InCu₂Rh (space group P4/mmm, no. 123); HSE06 (remark: without LO-TO splitting); highest phonon wavenumber at q = 0 (without LO–TO splitting): 219 cm-1